Relaxed structures from a DFT study of In on Al's site near the interface of amorphous Al2O3 on amorphous InGa3Zn2O8

They can include metastable forms and reference structures, such as a clean host or a free molecule. Learned potentials proposed many of the starting structures, and made any amorphous part.

A periodic cell (Al51Ga30In11O158Zn20), relaxed in r2SCAN:
270
Lattice="11 0 0 0 11 0 0 0 25.3497" pbc="T T T"
In 6.693 8.206 0.114
O 8.134 9.626 0.101
Ga 8.31 4.089 0.191
O 0.372 9.941 0.302
In 2.428 3.807 0.43
Zn 3.624 0.71 0.695
O 5.247 6.966 0.735
Zn 7.751 0.478 0.812
Ga 5.383 5.034 0.935
Ga 9.702 9.172 0.96
Ga 3.327 7.173 1.062
O 8.926 5.594 1.156
O 5.581 3.047 1.273
In 10.97 6.2 1.298
O 1.485 7.735 1.271
O 3.516 5.299 1.386
O 8.833 2.941 1.594
O 0.272 1.036 1.742
O 2.868 2.228 1.716
Zn 10.768 2.894 1.698
O 3.354 10.125 1.743
Zn 1.521 9.691 1.921
O 6.324 0.292 2.156
O 9.026 10.56 2.246
O 0.634 4.452 2.394
O 9.831 7.859 2.379
O 7.044 8.063 2.602
Ga 5.996 2.002 2.654
O 5.979 5.419 2.775
Zn 8.28 6.507 2.763
O 3.847 7.797 2.83
Ga 10.359 0.377 3.214
Zn 8.451 3.816 3.227
Ga 5.545 7.186 3.244
Ga 2.796 1.972 3.493
Ga 3.872 9.824 3.468
In 7.3 9.972 3.467
O 0.445 9.828 3.623
O 7.268 2.413 3.943
O 4.621 2.482 3.907
Zn 4.704 4.514 3.862
O 0.922 6.705 3.903
Ga 10.728 8.093 3.987
Ga 1.237 4.788 4.096
O 2.876 0.302 4.163
O 8.6 5.344 4.3
O 10.043 1.782 4.372
Zn 2.747 7.127 4.38
O 5.451 9.77 4.41
O 1.759 2.942 4.612
O 3.096 5.213 4.721
O 8.592 10.638 4.985
O 5.316 7.216 5.123
O 3 8.879 5.096
Ga 8.312 1.51 5.214
Zn 1.651 10.309 5.189
Ga 5.47 2.443 5.596
O 5.879 4.246 5.61
O 10.018 8 5.647
O 0.501 4.689 5.845
Zn 10.687 2.903 5.891
Ga 4.699 8.823 5.974
O 6.662 1.173 6.167
In 7.769 5.01 6.233
Zn 4.796 5.859 6.354
O 8.74 2.88 6.499
In 2.434 3.859 6.547
Zn 10.735 6.325 6.603
In 9.117 9.56 6.727
O 0.567 10.277 6.722
O 4.027 2.419 6.763
O 4.553 10.43 6.994
O 7.077 9.148 7.226
Ga 6.321 10.809 7.403
O 0.948 2.456 7.461
O 9.177 5.739 7.498
O 1.351 7.034 7.452
O 6.296 6.009 7.632
O 3.658 5.092 7.734
Zn 1.501 0.594 7.761
O 4.238 8.022 7.766
Ga 0.868 8.72 7.789
O 8.844 0.243 8.106
Ga 4.431 1.894 8.469
In 8.02 2.216 8.47
O 10.125 8.813 8.476
O 6.114 1.15 8.732
Zn 2.894 6.699 8.699
Ga 3.866 9.761 8.658
In 6.18 7.806 8.787
O 3.132 0.704 8.888
Ga 5.42 4.821 8.908
O 2.048 9.471 8.932
O 7.108 3.996 9.061
Ga 0.362 2.731 9.227
Zn 8.764 5.122 9.261
O 9.639 3.212 9.54
O 5.477 9.681 9.645
O 0.247 0.865 9.725
O 4.49 3.286 9.66
O 1.611 3.953 9.822
Ga 9.577 10.944 9.816
Ga 9.513 7.891 9.929
O 4.852 6.287 9.953
O 7.788 7.303 9.981
Zn 1.904 0.011 10.36
O 10.068 6.214 10.383
Zn 6.287 0.222 10.58
O 8.194 1.002 10.584
O 2.113 6.915 10.616
Ga 3.079 3.341 10.823
O 9.802 9.469 10.988
In 0.754 5.389 11.193
O 3 9.803 11.337
O 2.447 1.741 11.497
In 9.15 2.596 11.671
Zn 7.851 6.303 11.736
Ga 4.439 6.355 11.752
Ga 2.201 8.284 11.882
O 3.529 4.667 12.042
O 5.302 1.033 12.055
O 0.01 3.516 12.055
O 8.206 4.455 12.129
O 6.083 6.901 12.396
Zn 3.657 0.183 12.523
O 10.28 1.056 12.801
Ga 1.054 1.562 12.758
Ga 9.863 9.107 12.84
O 3.498 7.46 12.962
O 8.512 7.836 12.959
O 0.64 8.329 12.989
O 0.662 5.645 13.297
Ga 6.182 1.876 13.39
O 1.942 0.067 13.485
Ga 6.747 8.247 13.513
O 8.027 2.114 13.615
O 5.989 3.687 13.66
Al 0.155 4.056 13.825
Zn 4.103 4.125 13.767
Al 7.836 4.09 13.819
O 6.589 10.044 13.755
O 1.377 2.789 14.041
Al 0.722 7.067 14.274
O 9.734 10.027 14.425
Ga 9.46 0.946 14.566
O 9.547 4.013 14.579
O 7.514 5.614 14.769
Al 3.757 7.5 14.786
O 4.216 5.706 15.008
O 5.536 1.372 15.107
O 5.773 7.623 15.064
O 3.372 9.302 15.066
Al 2.009 10.481 15.115
O 2.114 6.818 15.272
O 10.356 7.295 15.328
Al 6.504 10.857 15.29
O 3.322 3.433 15.517
Al 5.896 5.795 15.6
Al 8.789 6.508 15.714
Al 1.518 2.503 15.818
O 8.101 0.369 15.897
O 10.579 1.901 15.877
O 0.849 4.294 15.891
Al 2.556 5.138 15.859
Al 9.977 9.01 15.931
O 2.345 0.94 16.045
O 0.703 9.675 16.045
O 8.293 8.237 16.064
Al 4.834 2.704 16.163
Al 9.885 3.582 16.369
O 5.87 4.134 16.465
O 5.76 9.823 16.481
Al 6.614 8.235 16.7
Al 4.096 9.37 16.691
O 8.18 2.874 16.935
O 9.056 5.194 16.905
O 4.126 7.666 17.024
O 6.753 6.397 17.138
Al 7.4 4.423 17.332
Al 8.079 1.215 17.458
O 2.662 5.313 17.607
O 4.402 1.952 17.66
O 2.988 10.187 17.676
O 1.643 2.577 17.764
Al 1.212 9.637 17.777
Al 2.78 1.025 17.915
Al 2.939 6.991 18.134
O 10.278 9.137 18.134
O 10.412 3.48 18.196
O 1.477 7.962 18.201
O 6.64 0.624 18.294
Al 1.271 4.348 18.331
O 6.93 8.578 18.42
O 9.447 0.815 18.512
Al 0.02 1.817 18.544
O 1.009 0.237 18.574
O 0.2 5.744 18.581
Al 7.335 6.868 18.879
Al 10.841 7.452 18.95
O 7.606 4.798 19.047
Al 9.549 5.073 18.971
O 9.075 6.887 19.078
Al 5.237 1.571 19.208
Al 6.509 10.115 19.345
Al 9.534 10.241 19.383
O 3.52 0.919 19.669
O 3.502 6.849 19.79
O 4.951 9.35 19.841
O 5.989 6.444 19.974
O 6.053 2.949 20.085
O 1.949 4.273 20.065
O 0.589 1.924 20.248
O 8.032 9.975 20.272
Al 6.223 4.716 20.449
Al 1.101 0.176 20.471
O 5.88 0.519 20.603
O 2.199 9.74 20.563
O 9.87 4.717 20.695
O 0.298 7.51 20.664
Al 4.946 7.767 20.656
Al 3.864 10.469 20.715
Al 3.014 5.504 20.81
O 10.541 10.376 20.786
Al 1.407 3.055 21.267
O 4.461 4.638 21.338
Al 6.639 1.899 21.473
Al 0.16 5.832 21.532
Al 1.827 8.165 21.538
O 6.594 8.126 21.779
O 7.281 5.066 21.902
O 1.913 6.279 21.937
O 3.702 8.261 21.916
O 8.304 2.377 22.005
Al 7.736 9.479 21.957
Al 8.902 4.31 22.175
O 1.165 0.431 22.259
O 2.812 2.523 22.263
O 0.536 4.023 22.415
O 4.029 10.987 22.467
Al 10.761 10.218 22.602
Al 4.245 3.512 22.704
O 9.269 9.065 22.722
O 5.704 2.524 22.839
O 9.928 6.087 22.766
Al 6.701 6.543 22.766
O 7.178 0.006 22.853
O 0.939 8.86 23.048
Al 2.618 0.902 23.051
O 5.096 6.442 23.318
Al 8.501 1.297 23.446
Al 9.423 7.508 23.594
Al 4.236 7.912 23.554
Al 5.451 10.848 23.57
O 10.069 0.504 23.851
O 9.296 3.886 23.946
O 7.777 7.091 24.041
Al 0.056 4.046 24.075
O 5.344 9.197 24.156
O 4.079 3.597 24.459
O 2.169 0.653 24.701
O 2.889 7.894 24.672
O 7.594 1.87 24.838
Al 5.808 2.66 24.789
Al 1.145 8.393 24.799
O 5.123 0.953 24.873
O 6.604 4.438 24.948
O 0.946 5.204 25.045
O 10.406 7.736 25.04
O 0.508 2.655 25.096
Al 0.46 0.807 25.233

A periodic cell (Al51Ga30In11O158Zn20), relaxed in r2SCAN:
270
Lattice="11 0 0 0 11 0 0 0 25.3497" pbc="T T T"
In 6.73 8.2 0.066
O 8.126 9.663 0.098
Ga 8.334 3.93 0.154
In 2.41 3.787 0.332
O 0.399 9.971 0.28
Zn 3.629 0.703 0.677
O 5.306 6.934 0.737
Zn 7.783 0.53 0.824
Ga 9.716 9.205 0.936
Ga 5.375 5.03 0.982
Ga 3.341 7.157 1.024
O 8.921 5.474 1.142
O 5.734 3.114 1.193
O 3.513 5.275 1.327
In 10.958 6.223 1.318
O 1.496 7.746 1.259
O 8.846 2.833 1.585
Zn 10.803 2.944 1.619
O 0.314 1.086 1.706
O 2.957 2.277 1.682
O 3.362 10.135 1.732
Zn 1.527 9.699 1.894
O 6.348 0.358 2.153
O 9.054 10.588 2.227
O 0.558 4.487 2.435
O 9.814 7.861 2.374
Ga 6.028 2.071 2.639
O 7.062 8.068 2.591
Zn 8.272 6.482 2.721
O 5.973 5.423 2.795
O 3.855 7.789 2.79
Ga 10.392 0.426 3.171
Zn 8.556 3.798 3.204
Ga 5.553 7.21 3.228
In 7.312 9.99 3.435
Ga 2.81 2.011 3.457
Ga 3.875 9.857 3.456
O 0.447 9.856 3.601
O 4.642 2.524 3.874
O 7.287 2.469 3.938
Zn 4.702 4.561 3.918
O 0.916 6.735 3.908
Ga 10.716 8.122 3.978
O 2.881 0.343 4.14
Ga 1.225 4.814 4.106
O 8.622 5.341 4.272
Zn 2.746 7.157 4.341
O 10.046 1.805 4.356
O 5.462 9.778 4.379
O 1.777 2.972 4.59
O 3.082 5.251 4.731
O 8.581 10.654 4.971
O 5.318 7.23 5.109
O 3.012 8.911 5.058
Ga 8.311 1.524 5.195
Zn 1.656 10.341 5.167
Ga 5.466 2.459 5.584
O 5.869 4.264 5.628
O 10.023 8.025 5.647
Zn 10.684 2.913 5.895
O 0.501 4.699 5.854
Ga 4.706 8.84 5.953
O 6.655 1.184 6.14
In 7.773 5.019 6.201
Zn 4.792 5.904 6.376
O 8.736 2.891 6.484
In 2.432 3.874 6.55
Zn 10.736 6.343 6.601
In 9.11 9.579 6.714
O 0.583 10.292 6.71
O 4.023 2.428 6.752
O 4.552 10.444 6.975
O 7.073 9.162 7.218
Ga 6.32 10.825 7.385
O 0.947 2.468 7.458
O 9.167 5.756 7.475
O 1.336 7.053 7.474
O 6.302 6.02 7.635
O 3.655 5.107 7.737
O 4.24 8.032 7.744
Zn 1.501 0.608 7.766
Ga 0.862 8.746 7.792
O 8.845 0.263 8.08
Ga 4.433 1.91 8.461
In 8.021 2.229 8.456
O 10.119 8.869 8.494
Ga 3.867 9.773 8.64
O 6.116 1.161 8.716
Zn 2.897 6.718 8.702
In 6.183 7.816 8.786
O 3.138 0.719 8.89
Ga 5.423 4.834 8.913
O 2.053 9.486 8.933
O 7.107 4.003 9.071
Ga 0.36 2.739 9.233
Zn 8.761 5.137 9.241
O 9.632 3.216 9.52
O 5.472 9.688 9.633
O 0.254 0.866 9.711
O 4.491 3.295 9.66
O 1.624 3.956 9.809
Ga 9.59 10.927 9.785
Ga 9.513 7.905 9.936
O 4.853 6.302 9.953
O 7.793 7.3 9.979
O 10.086 6.225 10.345
Zn 1.917 0.03 10.372
Zn 6.286 0.224 10.571
O 8.201 0.982 10.567
O 2.137 6.934 10.626
Ga 3.082 3.343 10.829
O 9.804 9.474 11
In 0.772 5.412 11.159
O 2.997 9.814 11.352
O 2.444 1.755 11.529
In 9.126 2.572 11.655
Zn 7.845 6.297 11.74
Ga 4.434 6.366 11.758
Ga 2.211 8.294 11.91
O 10.988 3.517 11.971
O 3.526 4.674 12.043
O 5.309 1.026 12.054
O 8.226 4.453 12.148
O 6.083 6.897 12.4
Zn 3.674 0.17 12.549
O 10.291 1.081 12.831
Ga 1.073 1.557 12.812
Ga 9.861 9.1 12.853
O 3.504 7.462 12.985
O 8.512 7.827 12.96
O 0.641 8.322 12.998
O 0.624 5.636 13.275
Ga 6.181 1.864 13.4
O 1.961 0.072 13.515
Ga 6.75 8.232 13.534
O 8.027 2.11 13.618
O 5.989 3.677 13.657
Al 0.064 4.044 13.691
Zn 4.112 4.14 13.771
Al 7.83 4.08 13.834
O 6.585 10.031 13.764
O 1.3 2.85 14.073
Al 0.717 7.047 14.272
O 9.732 10.017 14.44
Ga 9.456 0.938 14.592
O 9.556 4.016 14.597
O 7.515 5.597 14.789
Al 3.761 7.493 14.829
O 4.228 5.698 15.023
O 5.527 1.355 15.109
O 5.796 7.607 15.086
O 3.39 9.302 15.077
Al 2.022 10.47 15.148
O 2.108 6.78 15.261
O 10.356 7.272 15.331
Al 6.499 10.84 15.302
O 3.314 3.425 15.504
Al 5.901 5.782 15.629
Al 8.796 6.484 15.733
Al 1.477 2.504 15.848
O 8.091 0.363 15.907
O 10.569 1.896 15.897
Al 2.571 5.123 15.886
Al 9.983 8.987 15.949
O 2.325 0.952 16.041
O 0.872 4.275 16.12
O 8.302 8.211 16.084
O 0.707 9.646 16.051
Al 4.821 2.691 16.165
Al 9.887 3.572 16.405
O 5.867 4.113 16.479
O 5.776 9.802 16.502
Al 6.631 8.214 16.731
Al 4.109 9.367 16.717
O 8.17 2.857 16.944
O 9.053 5.177 16.93
O 4.108 7.652 16.983
O 6.747 6.369 17.178
Al 7.394 4.403 17.363
Al 8.059 1.199 17.479
O 2.709 5.316 17.624
O 2.954 10.185 17.643
O 4.388 1.929 17.654
O 1.625 2.525 17.804
Al 1.202 9.607 17.788
Al 2.758 1.012 17.922
O 10.277 9.103 18.128
O 10.378 3.454 18.249
Al 1.267 4.339 18.248
Al 2.969 6.988 18.153
O 1.486 7.938 18.238
O 6.629 0.598 18.325
O 9.449 0.803 18.5
O 6.95 8.544 18.452
O 0.983 0.197 18.598
Al 0.014 1.797 18.571
O 0.202 5.715 18.632
Al 7.343 6.843 18.93
Al 9.551 5.046 19.013
Al 10.845 7.424 18.984
O 7.612 4.75 19.088
O 9.083 6.855 19.11
Al 5.219 1.531 19.197
Al 6.477 10.051 19.39
Al 9.548 10.235 19.366
O 3.489 0.906 19.665
O 4.837 9.322 19.669
O 3.586 6.815 19.771
O 1.983 4.237 20.012
O 6.056 2.883 20.108
O 6.068 6.431 20.084
O 0.564 1.886 20.282
O 8.055 10.046 20.251
Al 1.093 0.136 20.488
Al 6.221 4.684 20.5
O 5.799 0.433 20.61
O 2.194 9.712 20.578
O 0.279 7.477 20.706
Al 5.012 7.81 20.679
Al 3.873 10.435 20.683
O 9.819 4.736 20.782
Al 3.05 5.475 20.754
O 10.539 10.323 20.79
Al 1.442 3.039 21.218
O 4.472 4.587 21.332
Al 6.614 1.778 21.464
Al 1.845 8.131 21.548
Al 0.208 5.797 21.564
O 6.358 8.53 21.659
O 8.322 2.223 21.936
O 1.967 6.248 21.89
O 3.696 8.222 21.913
Al 7.718 9.505 21.917
O 7.257 4.815 22.01
Al 8.843 3.986 22.072
O 2.82 2.451 22.21
O 1.138 0.373 22.285
O 0.612 4.015 22.378
O 4.012 10.936 22.472
Al 4.228 3.426 22.647
Al 10.749 10.158 22.6
O 9.231 9.014 22.719
O 5.711 2.472 22.823
O 7.174 0.035 22.861
Al 2.603 0.856 23.028
O 10.285 6.065 23.039
O 0.931 8.818 23.058
Al 8.494 1.231 23.446
Al 6.686 5.74 23.438
O 5.12 6.369 23.359
Al 4.286 7.861 23.519
Al 5.441 10.77 23.549
Al 9.439 7.461 23.6
O 10.056 0.478 23.863
O 9.267 3.854 23.852
Al 0.003 4.323 23.975
O 7.799 6.974 24.033
O 5.326 9.159 24.208
O 4.105 3.538 24.412
O 2.916 7.862 24.649
O 2.175 0.746 24.697
Al 5.771 2.594 24.728
O 7.605 1.939 24.809
O 6.641 4.526 24.817
Al 1.156 8.369 24.797
O 5.155 0.896 24.867
O 0.462 2.767 25.03
O 0.99 5.273 25.083
O 10.368 7.779 25.083
Al 0.456 0.87 25.188

A periodic cell (Al51Ga30In11O158Zn20, charge +1, net moment 1 μB), relaxed in r2SCAN:
270
Lattice="11 0 0 0 11 0 0 0 25.3497" pbc="T T T"
O 8.169 9.685 0.101
Ga 8.321 4.032 0.174
In 6.73 8.274 0.189
O 0.381 9.944 0.302
In 2.417 3.802 0.437
O 5.212 6.902 0.394
Zn 3.628 0.719 0.702
Zn 7.833 0.555 0.845
Ga 5.377 4.998 0.888
Ga 3.29 7.144 1.048
Ga 9.716 9.187 0.97
O 8.945 5.528 1.159
O 5.616 3.064 1.264
In 10.967 6.189 1.313
O 1.474 7.73 1.288
O 3.527 5.296 1.384
O 8.844 2.876 1.578
O 2.892 2.239 1.723
Zn 10.784 2.883 1.703
O 3.361 10.13 1.744
O 0.301 1.029 1.751
Zn 1.527 9.706 1.926
O 6.347 0.307 2.136
O 9.056 10.577 2.255
O 0.654 4.44 2.389
O 9.798 7.859 2.382
O 7.009 8.082 2.484
Ga 6.008 2.01 2.65
O 5.972 5.501 2.693
Zn 8.252 6.481 2.714
O 3.921 7.773 2.741
Ga 10.387 0.387 3.237
Zn 8.503 3.791 3.213
Ga 5.58 7.228 3.323
In 7.327 9.991 3.438
Ga 2.812 1.985 3.5
Ga 3.899 9.856 3.46
O 0.458 9.824 3.627
Zn 4.725 4.54 3.81
O 7.286 2.422 3.925
O 4.635 2.504 3.888
O 0.915 6.705 3.872
Ga 10.717 8.091 3.984
Ga 1.253 4.788 4.095
O 2.907 0.316 4.176
O 8.579 5.346 4.263
Zn 2.749 7.131 4.288
O 10.048 1.806 4.37
O 5.489 9.704 4.367
O 1.777 2.954 4.618
O 3.116 5.239 4.678
O 3.043 8.866 5.023
O 8.607 10.646 4.969
Ga 8.311 1.516 5.209
O 5.367 7.207 5.155
Zn 1.685 10.292 5.189
Ga 5.47 2.464 5.586
O 5.88 4.269 5.558
O 10.003 7.997 5.639
O 0.504 4.702 5.836
Zn 10.67 2.923 5.91
Ga 4.713 8.814 5.977
O 6.647 1.167 6.128
In 7.763 5.026 6.21
Zn 4.779 5.834 6.35
O 8.721 2.893 6.487
In 2.421 3.856 6.56
Zn 10.737 6.332 6.609
In 9.103 9.557 6.716
O 0.587 10.272 6.708
O 4.037 2.44 6.758
O 4.542 10.434 6.961
O 7.057 9.15 7.198
Ga 6.31 10.817 7.386
O 0.936 2.464 7.46
O 9.168 5.745 7.479
O 1.339 7.049 7.46
O 6.285 5.997 7.625
O 3.638 5.097 7.728
O 4.231 8.029 7.748
Zn 1.482 0.601 7.768
Ga 0.86 8.733 7.804
O 8.839 0.25 8.076
Ga 4.429 1.906 8.464
In 8.017 2.222 8.462
O 10.112 8.846 8.48
Ga 3.86 9.774 8.64
O 6.112 1.158 8.71
Zn 2.894 6.709 8.691
In 6.173 7.804 8.777
O 3.132 0.713 8.879
Ga 5.427 4.824 8.919
O 2.048 9.48 8.941
O 7.109 3.998 9.08
Ga 0.359 2.74 9.237
Zn 8.761 5.131 9.247
O 9.63 3.214 9.519
O 5.475 9.689 9.615
O 0.25 0.865 9.705
O 4.491 3.293 9.658
O 1.623 3.965 9.797
Ga 9.583 10.932 9.783
O 4.847 6.297 9.942
Ga 9.502 7.901 9.928
O 7.784 7.293 9.967
O 10.078 6.224 10.35
Zn 1.912 0.032 10.368
Zn 6.282 0.221 10.567
O 8.195 0.987 10.56
O 2.133 6.939 10.612
Ga 3.079 3.353 10.819
O 9.801 9.473 10.984
In 0.773 5.42 11.151
O 3.001 9.822 11.348
O 2.442 1.765 11.514
In 9.123 2.58 11.644
Zn 7.841 6.299 11.733
Ga 4.43 6.368 11.744
Ga 2.204 8.303 11.89
O 5.306 1.04 12.041
O 10.998 3.517 11.961
O 3.519 4.682 12.036
O 8.233 4.459 12.141
O 6.077 6.904 12.387
Zn 3.668 0.191 12.534
O 10.288 1.096 12.814
Ga 1.067 1.583 12.791
Ga 9.86 9.101 12.833
O 8.507 7.835 12.946
O 3.494 7.464 12.965
O 0.642 8.33 12.991
O 0.625 5.643 13.27
Ga 6.179 1.884 13.381
O 1.95 0.094 13.498
Ga 6.744 8.248 13.506
O 8.024 2.121 13.612
O 5.989 3.696 13.648
Al 0.065 4.051 13.678
O 6.586 10.045 13.747
Zn 4.106 4.143 13.76
Al 7.835 4.088 13.825
O 1.299 2.858 14.072
Al 0.715 7.054 14.266
O 9.733 10.031 14.411
Ga 9.459 0.951 14.57
O 9.561 4.019 14.589
O 7.52 5.61 14.774
Al 3.751 7.494 14.788
O 4.223 5.707 15.014
O 5.533 1.374 15.095
O 5.777 7.625 15.061
O 3.355 9.297 15.062
Al 1.998 10.482 15.12
O 2.106 6.786 15.261
O 10.352 7.29 15.322
Al 6.505 10.862 15.281
O 3.316 3.429 15.499
Al 5.901 5.795 15.601
Al 8.789 6.504 15.724
Al 1.482 2.503 15.845
O 8.101 0.366 15.897
O 10.571 1.894 15.891
Al 2.574 5.126 15.882
Al 9.97 9.008 15.914
O 2.329 0.944 16.043
O 0.69 9.675 16.048
O 0.879 4.276 16.127
O 8.292 8.237 16.064
Al 4.829 2.704 16.151
Al 9.903 3.579 16.39
O 5.871 4.13 16.463
O 5.757 9.834 16.476
Al 6.608 8.241 16.689
Al 4.092 9.381 16.679
O 8.182 2.867 16.934
O 9.058 5.188 16.917
O 4.132 7.678 17.018
O 6.758 6.399 17.138
Al 7.401 4.411 17.334
Al 8.091 1.21 17.461
O 4.399 1.947 17.647
O 2.719 5.319 17.625
O 2.983 10.186 17.674
O 1.636 2.527 17.808
Al 1.199 9.628 17.777
Al 2.772 1.02 17.916
Al 2.949 6.998 18.13
O 10.276 9.121 18.149
O 10.389 3.456 18.232
Al 1.263 4.344 18.237
O 1.481 7.957 18.204
O 6.646 0.634 18.309
O 6.926 8.585 18.413
O 9.444 0.796 18.532
O 1.004 0.203 18.612
Al 0.02 1.803 18.586
O 0.206 5.734 18.598
Al 7.341 6.873 18.864
Al 9.556 5.057 18.976
Al 10.842 7.443 18.952
O 7.598 4.785 19.055
O 9.075 6.875 19.085
Al 5.231 1.586 19.193
Al 6.517 10.117 19.341
Al 9.536 10.22 19.399
O 3.519 0.93 19.666
O 3.502 6.863 19.792
O 4.972 9.352 19.882
O 1.973 4.256 20.035
O 6 6.456 19.972
O 6.003 2.975 20.104
O 0.587 1.893 20.289
O 8.022 9.948 20.292
Al 6.242 4.735 20.445
Al 1.113 0.143 20.494
O 5.857 0.532 20.606
Al 4.935 7.756 20.636
O 2.256 9.721 20.618
O 9.852 4.717 20.709
O 0.29 7.513 20.67
Al 3.905 10.516 20.714
Al 2.995 5.504 20.79
O 10.546 10.348 20.803
Al 1.419 3.062 21.246
O 4.471 4.733 21.429
Al 6.619 1.912 21.467
Al 0.143 5.833 21.531
Al 1.828 8.14 21.551
O 7.268 5.07 21.933
O 1.898 6.267 21.929
O 6.577 8.078 21.854
O 8.286 2.379 21.995
O 3.749 8.139 21.972
Al 7.725 9.454 21.976
Al 8.896 4.287 22.176
O 1.172 0.394 22.283
O 2.818 2.512 22.261
O 0.552 4.026 22.406
O 4.04 10.963 22.488
Al 10.759 10.2 22.613
Al 4.23 3.51 22.714
O 9.259 9.052 22.743
O 5.688 2.519 22.84
O 9.919 6.085 22.783
Al 6.75 6.53 22.831
O 7.179 -0.001 22.853
Al 2.621 0.889 23.055
O 0.93 8.832 23.058
Al 8.506 1.29 23.43
O 5.103 6.439 23.516
Al 9.428 7.504 23.619
Al 4.242 7.993 23.636
Al 5.47 10.876 23.585
O 10.071 0.504 23.853
O 9.311 3.863 23.932
Al 0.07 4.054 24.064
O 7.783 7.102 24.113
O 5.373 9.234 24.208
O 4.09 3.632 24.471
O 2.18 0.663 24.71
O 2.872 7.933 24.696
O 7.6 1.887 24.816
Al 5.82 2.662 24.774
Al 1.126 8.398 24.811
O 5.12 0.976 24.881
O 6.625 4.432 24.908
O 0.954 5.212 25.045
O 0.516 2.662 25.097
O 10.401 7.735 25.066
Al 0.469 0.812 25.231
